Relaxed structures from a DFT study of Si on P's site at the Al core of the 30° Shockley partial in AlP (F-43m)

They can include metastable forms and reference structures, such as a clean host or a free molecule. Learned potentials proposed many of the starting structures, and made any amorphous part.

The defect in the dipole's cell (Al288P287Si, net moment 1 μB), relaxed in r2SCAN:
576
Lattice="20.7067 -18.9869 0.9243 19.6401 18.9869 -0.847 0 0 15.4947" pbc="T T T"
P 12.066 9.078 -0.365
Al 14.32 9.862 -0.25
Al 27.74 9.872 -0.302
P 16.601 5.92 -0.2
P 23.321 5.914 -0.166
Al 18.843 6.704 -0.167
Al 25.549 6.703 -0.216
P 18.815 9.074 -0.185
P 25.518 9.071 -0.226
Al 21.052 9.86 -0.178
P 14.345 12.234 -0.231
Al 16.59 13.034 -0.16
Al 23.283 13.017 -0.176
P 21.16 2.753 -0.085
Al 23.388 3.544 -0.104
Al 16.669 3.555 -0.133
P 21.053 12.231 -0.148
P 16.651 15.407 -0.084
P 23.306 15.389 -0.105
Al 18.901 16.208 -0.055
Al 14.696 0.402 0.038
Al 21.28 0.385 0.034
P 12.533 -0.444 0.126
Al 25.942 -2.765 0.223
Al 12.555 -2.819 0.271
P 28.294 -6.707 0.369
Al 10.358 -6.078 0.447
P 30.56 -3.473 0.361
Al 30.541 -5.87 0.453
P 10.395 -3.752 0.451
P 8.099 -6.759 0.57
Al 5.88 -2.795 0.679
Al 32.835 -2.711 0.763
P 5.932 -0.411 0.812
Al 3.774 0.428 0.915
P 39.8 -0.403 1.011
Al 37.573 0.394 1.057
P 32.996 -0.354 1.168
P 4.089 2.784 1.155
Al 6.363 3.553 1.22
P 6.42 5.925 1.322
Al 33.312 3.63 1.418
P 33.349 5.991 1.457
Al 8.681 6.687 1.497
Al 10.942 9.899 1.549
P 9.254 -0.593 1.61
P 11.03 2.714 1.606
P 31.086 2.927 1.583
P 13.216 5.916 1.646
Al 28.881 6.769 1.614
P 28.867 9.126 1.622
Al 13.27 3.546 1.72
P 26.672 5.93 1.716
Al 15.465 6.704 1.724
P 15.449 9.074 1.698
Al 17.693 9.866 1.749
Al 24.402 9.856 1.72
P 24.395 12.226 1.745
P 17.799 2.758 1.826
P 24.509 2.757 1.839
Al 20.035 3.545 1.841
Al 26.729 3.557 1.781
P 19.967 5.914 1.778
Al 22.202 6.701 1.771
P 22.171 9.071 1.756
P 17.707 12.239 1.778
Al 19.946 13.03 1.797
P 29.001 -0.417 1.873
P 19.998 15.403 1.875
Al 22.234 16.206 1.857
P 15.723 -0.399 2.029
P 22.417 -0.408 1.978
Al 11.359 0.385 1.98
Al 17.946 0.394 1.985
Al 24.638 0.388 1.959
P 18.091 -16.216 2.117
Al 20.323 -15.417 2.081
P 20.326 -3.56 2.104
Al 15.851 -2.768 2.132
Al 22.561 -2.775 2.11
P 20.391 -13.043 2.161
Al 22.631 -12.255 2.17
Al 15.939 -12.232 2.221
P 15.941 -9.864 2.247
P 22.655 -9.882 2.199
Al 18.173 -9.083 2.202
Al 24.899 -9.096 2.242
P 18.15 -6.713 2.187
P 24.891 -6.723 2.215
Al 20.385 -5.929 2.17
P 13.633 -3.57 2.229
P 27.094 -3.56 2.194
Al 29.335 -2.736 2.229
Al 31.065 0.645 2.171
Al 13.675 -5.942 2.268
Al 27.137 -5.93 2.283
Al 9.223 -2.898 2.302
P 29.409 -9.911 2.379
Al 11.468 -9.106 2.377
P 11.453 -6.744 2.408
P 31.668 -6.697 2.421
Al 6.981 -5.98 2.518
Al 33.929 -5.934 2.615
P 6.997 -3.615 2.566
Al 7.244 0.396 2.62
P 33.98 -3.561 2.689
Al 36.249 -2.778 2.788
P 2.746 -0.405 2.86
Al 0.532 0.404 2.909
P 36.467 -0.41 2.983
Al 34.247 0.368 3.075
P 7.545 2.718 3.141
P 34.392 2.762 3.313
Al 32.237 6.754 3.414
Al 9.825 3.462 3.478
P 9.819 5.856 3.461
P 29.994 6.03 3.54
P 12.066 9.079 3.508
Al 30.036 3.678 3.561
Al 12.064 6.692 3.561
P 25.525 9.082 3.648
Al 14.317 9.869 3.621
Al 27.75 9.884 3.573
P 14.337 12.245 3.64
P 14.406 2.752 3.696
P 27.858 2.759 3.704
Al 16.657 3.541 3.744
P 16.596 5.91 3.674
P 23.327 5.918 3.708
Al 18.838 6.702 3.707
Al 25.555 6.712 3.657
P 18.816 9.073 3.688
Al 21.054 9.863 3.695
P 21.065 12.237 3.724
Al 16.587 13.031 3.717
Al 23.299 13.03 3.697
Al 27.971 0.372 3.85
P 21.166 2.756 3.788
Al 23.393 3.547 3.769
P 16.642 15.404 3.802
P 23.355 15.408 3.765
Al 18.889 16.204 3.823
P 19.09 -0.404 3.917
P 25.746 -0.407 3.919
Al 14.538 0.393 3.932
Al 21.308 0.389 3.907
P 21.433 -16.209 4.011
Al 23.679 -15.413 4.023
Al 19.204 -2.771 4.033
P 12.278 -0.409 4.045
Al 16.975 -15.421 4.067
P 17.04 -13.043 4.142
P 23.752 -13.041 4.11
Al 19.272 -12.251 4.105
P 19.289 -9.877 4.136
Al 21.528 -9.09 4.132
P 21.512 -6.718 4.115
Al 17.033 -5.931 4.126
Al 23.754 -5.935 4.139
P 16.979 -3.562 4.064
P 23.699 -3.565 4.066
Al 12.491 -2.775 4.15
Al 25.94 -2.769 4.102
Al 26.001 -12.256 4.174
P 26.035 -9.879 4.191
Al 14.827 -9.089 4.196
P 14.806 -6.722 4.188
P 28.299 -6.7 4.242
P 30.574 -3.461 4.228
P 12.6 -9.877 4.284
Al 28.286 -9.088 4.292
Al 10.304 -5.917 4.329
Al 30.546 -5.862 4.326
P 10.256 -3.509 4.34
P 8.093 -6.736 4.445
Al 5.955 -2.791 4.546
Al 32.871 -2.751 4.634
P 6.228 -0.415 4.636
Al 3.962 0.396 4.758
Al 31.132 0.645 4.771
P 39.751 -0.406 4.897
P 33.202 -0.428 5.041
Al 37.536 0.399 4.957
P 4.121 2.765 5.018
Al 6.383 3.542 5.076
P 6.429 5.918 5.183
Al 33.344 3.627 5.277
P 33.36 5.989 5.33
Al 8.685 6.687 5.363
Al 10.942 9.9 5.421
P 10.984 2.683 5.505
P 31.138 2.899 5.475
P 13.203 5.897 5.522
Al 28.884 6.758 5.495
P 28.868 9.119 5.497
Al 13.245 3.521 5.603
Al 26.734 3.552 5.63
P 19.967 5.915 5.65
P 26.673 5.926 5.587
Al 15.456 6.693 5.595
Al 22.201 6.701 5.642
P 15.446 9.065 5.564
P 22.168 9.07 5.629
Al 17.691 9.86 5.621
Al 24.399 9.854 5.592
P 17.709 12.233 5.649
P 24.389 12.222 5.624
P 17.802 2.759 5.696
P 24.513 2.756 5.71
Al 20.037 3.547 5.712
Al 19.948 13.028 5.667
P 20.005 15.401 5.74
Al 22.241 16.209 5.716
P 15.738 -0.406 5.839
P 29.198 -0.355 5.784
Al 17.955 0.393 5.825
Al 24.641 0.387 5.844
P 22.419 -0.407 5.864
P 18.081 -16.213 5.99
Al 20.316 -15.414 5.955
P 20.388 -13.04 6.035
Al 22.628 -12.246 6.045
Al 20.386 -5.929 6.047
P 20.326 -3.559 5.984
Al 15.851 -2.773 5.988
Al 22.561 -2.774 5.986
Al 15.946 -12.23 6.094
P 15.944 -9.862 6.126
P 22.656 -9.873 6.072
Al 18.175 -9.082 6.078
Al 24.903 -9.088 6.117
P 18.151 -6.712 6.066
P 24.901 -6.713 6.088
Al 13.678 -5.948 6.124
P 13.634 -3.579 6.061
P 27.123 -3.539 6.064
Al 29.371 -2.702 6.105
Al 11.235 0.374 6.064
P 29.41 -9.912 6.25
Al 11.466 -9.109 6.218
P 11.454 -6.749 6.213
Al 27.149 -5.915 6.155
P 31.666 -6.697 6.295
Al 6.974 -5.988 6.404
Al 9.194 -2.892 6.403
Al 33.927 -5.939 6.499
P 6.973 -3.627 6.48
P 33.975 -3.567 6.587
Al 36.241 -2.773 6.675
P 2.781 -0.399 6.662
Al 0.564 0.405 6.735
Al 7.117 0.418 6.71
P 36.436 -0.401 6.895
Al 34.219 0.428 6.989
P 7.504 2.753 7.038
P 9.205 -0.583 7.082
P 34.404 2.796 7.196
P 9.81 5.867 7.336
Al 32.235 6.763 7.281
Al 9.8 3.48 7.366
Al 30.03 3.614 7.425
P 30.007 5.982 7.411
Al 12.06 6.692 7.434
P 12.065 9.076 7.379
Al 27.74 9.872 7.443
P 16.599 5.921 7.547
Al 25.548 6.702 7.527
P 25.517 9.071 7.52
Al 14.321 9.855 7.491
P 14.348 12.225 7.506
P 14.43 2.756 7.565
P 27.84 2.777 7.577
Al 23.389 3.545 7.638
Al 16.667 3.555 7.614
P 23.32 5.914 7.58
Al 18.841 6.705 7.58
P 18.813 9.075 7.563
Al 21.05 9.861 7.569
P 21.051 12.232 7.6
Al 16.593 13.028 7.588
Al 23.282 13.019 7.572
P 23.305 15.39 7.643
Al 28.035 0.416 7.692
P 21.16 2.754 7.66
P 16.657 15.4 7.672
Al 18.907 16.205 7.695
P 19.053 -0.401 7.793
P 25.805 -0.397 7.779
Al 14.693 0.402 7.785
Al 21.282 0.386 7.778
P 21.443 -16.209 7.874
Al 16.991 -15.412 7.95
Al 23.689 -15.414 7.882
P 16.961 -3.556 7.939
P 23.71 -3.558 7.937
Al 19.191 -2.768 7.907
P 12.531 -0.445 7.872
P 17.046 -13.036 8.018
P 23.755 -13.042 7.974
Al 26.007 -12.266 8.041
Al 19.278 -12.247 7.982
P 19.294 -9.874 8.01
Al 21.532 -9.087 8.007
P 21.518 -6.715 7.988
Al 17.022 -5.927 8
Al 23.759 -5.93 8.011
Al 12.554 -2.819 8.018
Al 25.953 -2.763 7.967
P 26.035 -9.887 8.062
Al 14.816 -9.083 8.07
P 14.79 -6.713 8.064
P 28.295 -6.707 8.115
P 30.562 -3.474 8.111
P 12.581 -9.855 8.156
Al 28.285 -9.095 8.165
Al 10.357 -6.078 8.195
Al 30.542 -5.872 8.205
P 10.394 -3.752 8.198
P 8.098 -6.759 8.317
Al 5.879 -2.793 8.427
Al 32.843 -2.741 8.522
P 5.932 -0.41 8.56
Al 3.773 0.428 8.664
P 39.83 -0.407 8.753
Al 37.615 0.397 8.808
P 33.048 -0.377 8.87
P 4.087 2.783 8.902
Al 6.362 3.551 8.968
P 6.418 5.922 9.069
Al 33.342 3.636 9.163
P 33.354 5.995 9.198
Al 8.679 6.682 9.244
Al 28.882 6.764 9.347
Al 10.94 9.889 9.295
P 9.253 -0.593 9.358
P 11.029 2.713 9.353
P 31.12 2.902 9.372
P 13.215 5.916 9.393
P 15.448 9.074 9.445
P 28.868 9.123 9.363
Al 13.269 3.546 9.467
Al 26.726 3.558 9.516
P 19.965 5.915 9.524
P 26.671 5.93 9.458
Al 15.464 6.704 9.471
Al 22.199 6.702 9.516
P 22.169 9.072 9.502
Al 17.691 9.865 9.498
Al 24.401 9.857 9.464
P 17.705 12.238 9.529
P 24.394 12.226 9.492
Al 19.944 13.029 9.547
P 17.797 2.759 9.572
P 24.509 2.757 9.58
Al 20.032 3.546 9.585
P 19.997 15.402 9.628
Al 22.233 16.205 9.607
P 22.423 -0.407 9.717
P 29.079 -0.41 9.683
Al 11.358 0.385 9.727
Al 17.943 0.394 9.729
Al 24.647 0.387 9.69
Al 20.332 -15.414 9.827
P 20.328 -3.559 9.85
P 15.721 -0.399 9.775
P 18.104 -16.212 9.863
P 20.395 -13.041 9.908
Al 22.634 -12.254 9.917
P 22.656 -9.88 9.946
Al 18.176 -9.081 9.949
P 18.152 -6.712 9.933
Al 20.387 -5.928 9.916
P 27.096 -3.558 9.94
Al 15.851 -2.768 9.879
Al 22.563 -2.774 9.854
Al 31.172 0.619 9.922
Al 15.945 -12.229 9.968
P 15.943 -9.862 9.993
Al 24.9 -9.096 9.989
P 24.891 -6.722 9.962
Al 13.674 -5.942 10.014
Al 27.137 -5.932 10.03
P 13.633 -3.57 9.976
Al 9.223 -2.897 10.049
Al 29.344 -2.757 9.993
P 29.406 -9.918 10.126
Al 11.467 -9.106 10.123
P 11.453 -6.744 10.155
P 31.664 -6.712 10.168
Al 6.979 -5.979 10.264
P 6.996 -3.613 10.313
Al 33.93 -5.96 10.355
P 33.981 -3.603 10.43
Al 7.242 0.396 10.369
Al 36.239 -2.784 10.538
P 2.748 -0.405 10.611
P 36.51 -0.418 10.713
Al 0.534 0.403 10.664
Al 34.31 0.394 10.781
P 7.543 2.717 10.889
P 34.427 2.788 11.048
Al 9.825 3.461 11.226
P 9.818 5.854 11.209
Al 32.242 6.753 11.159
Al 30.008 3.697 11.301
P 29.991 6.042 11.279
Al 12.064 6.689 11.309
P 12.065 9.075 11.256
Al 27.749 9.886 11.313
P 14.406 2.753 11.443
P 27.838 2.771 11.45
P 16.595 5.912 11.422
Al 25.552 6.714 11.398
P 18.815 9.073 11.436
P 25.524 9.084 11.392
Al 14.316 9.866 11.371
Al 21.054 9.863 11.443
P 14.334 12.24 11.391
Al 23.298 13.029 11.445
P 21.162 2.756 11.531
Al 16.656 3.542 11.492
Al 23.387 3.549 11.509
P 23.324 5.919 11.451
Al 18.837 6.702 11.455
P 21.064 12.237 11.472
Al 16.581 13.032 11.467
P 23.355 15.407 11.514
Al 21.303 0.389 11.643
Al 27.939 0.39 11.596
P 16.634 15.405 11.554
Al 18.881 16.206 11.573
P 19.086 -0.404 11.659
P 25.73 -0.41 11.657
Al 14.538 0.393 11.679
P 21.433 -16.21 11.762
Al 16.998 -15.402 11.814
Al 23.678 -15.416 11.772
P 16.979 -3.563 11.81
P 23.698 -3.565 11.813
Al 19.204 -2.772 11.779
Al 25.939 -2.773 11.849
P 12.278 -0.409 11.793
P 17.05 -13.028 11.89
P 23.749 -13.044 11.858
Al 25.998 -12.262 11.922
Al 19.281 -12.243 11.854
P 19.292 -9.871 11.883
P 26.027 -9.888 11.938
Al 14.827 -9.089 11.943
Al 21.53 -9.088 11.88
P 14.806 -6.722 11.934
P 21.512 -6.716 11.862
Al 17.033 -5.931 11.872
Al 23.754 -5.935 11.886
Al 12.491 -2.775 11.897
P 12.6 -9.879 12.03
Al 28.277 -9.104 12.04
P 28.281 -6.723 11.99
P 30.536 -3.521 11.978
Al 10.304 -5.917 12.076
Al 30.526 -5.901 12.076
P 10.256 -3.509 12.087
P 8.092 -6.734 12.19
Al 5.955 -2.791 12.295
Al 32.824 -2.796 12.352
P 6.226 -0.415 12.386
Al 3.959 0.394 12.51
P 39.743 -0.404 12.649
Si 33.128 -0.433 12.694
Al 37.522 0.398 12.714
Al 31.041 0.68 12.751
P 4.12 2.764 12.768
Al 6.382 3.54 12.825
P 6.428 5.915 12.932
Al 33.351 3.615 13.019
P 33.357 5.982 13.075
Al 8.684 6.683 13.112
P 31.106 2.961 13.222
Al 28.875 6.774 13.234
P 28.865 9.13 13.239
Al 10.941 9.894 13.171
P 10.985 2.683 13.253
P 13.203 5.897 13.271
P 26.666 5.936 13.331
Al 15.456 6.694 13.345
P 15.445 9.067 13.317
Al 24.4 9.853 13.339
P 17.803 2.758 13.443
Al 13.246 3.521 13.352
Al 26.712 3.565 13.377
P 19.967 5.914 13.397
Al 22.202 6.7 13.389
P 22.169 9.069 13.376
Al 17.69 9.861 13.37
P 17.707 12.234 13.397
P 24.39 12.221 13.371
Al 19.946 13.029 13.415
P 29.095 -0.371 13.542
P 24.497 2.758 13.453
Al 20.037 3.546 13.459
P 20.002 15.402 13.488
Al 22.238 16.209 13.464
P 15.739 -0.405 13.586
P 22.399 -0.411 13.602
Al 17.956 0.393 13.572
Al 24.612 0.389 13.578
P 18.08 -16.211 13.743
Al 20.314 -15.415 13.707
P 20.323 -3.561 13.731
Al 15.852 -2.773 13.735
Al 22.557 -2.777 13.733
P 20.388 -13.041 13.784
Al 15.943 -12.23 13.842
Al 22.627 -12.248 13.793
P 22.654 -9.875 13.82
Al 18.174 -9.082 13.826
P 18.149 -6.712 13.813
P 24.895 -6.717 13.837
Al 20.384 -5.93 13.794
P 13.635 -3.579 13.808
P 27.111 -3.545 13.815
Al 11.236 0.374 13.812
P 15.942 -9.862 13.874
Al 24.9 -9.092 13.865
Al 13.678 -5.948 13.871
Al 27.142 -5.922 13.905
Al 29.363 -2.723 13.853
P 29.408 -9.917 13.998
Al 11.467 -9.11 13.965
P 11.455 -6.749 13.96
P 31.664 -6.707 14.045
Al 6.975 -5.99 14.151
P 6.974 -3.629 14.227
Al 9.195 -2.893 14.151
Al 33.925 -5.937 14.252
P 33.96 -3.571 14.33
Al 36.216 -2.763 14.418
P 2.772 -0.399 14.413
Al 0.551 0.403 14.49
Al 7.118 0.417 14.458
P 36.386 -0.39 14.64
Al 34.143 0.456 14.735
P 9.206 -0.583 14.829
P 7.505 2.753 14.786
P 34.394 2.816 14.958
Al 32.234 6.761 15.03
Al 9.801 3.48 15.114
P 9.811 5.868 15.085
Al 29.989 3.664 15.172
P 29.992 6.02 15.155
Al 12.061 6.694 15.183
P 14.431 2.756 15.313
P 27.813 2.789 15.317
Al 27.944 0.424 15.435
P 19.052 -0.402 15.541
P 25.74 -0.402 15.518
P 21.44 -16.211 15.626
Al 23.687 -15.416 15.631
Al 16.982 -15.408 15.699
P 23.754 -13.043 15.723
Al 19.275 -12.247 15.729
P 21.514 -6.718 15.736
Al 17.021 -5.927 15.748
P 16.96 -3.556 15.687
P 23.702 -3.563 15.686
Al 19.19 -2.769 15.654
P 17.044 -13.033 15.766
Al 26.006 -12.267 15.789
P 19.293 -9.874 15.758
P 26.035 -9.887 15.81
Al 14.816 -9.083 15.818
Al 21.53 -9.089 15.755
P 14.79 -6.712 15.812
Al 23.755 -5.933 15.76
P 12.582 -9.857 15.904
Al 28.285 -9.095 15.912
